Calculated properties

At the DFT (r2SCAN) level, Ni<sub>3</sub>Ca<sub>2</sub>Ge (P6<sub>3</sub>/mmc, #194) shows a NN Ni–Ge separation of 2.53 Å and a NN Ca–Ni separation of 2.96 Å.